DFT results

SevenNet-0 (machine-learned potential) predicts that Al2YBiO6 (#8) (remark: doubtful: the cell and its end members may not have kept one structure) has an energy of mixing from AlBiO3 and AlYO3 in the C2/m structure of 44.87 meV/atom.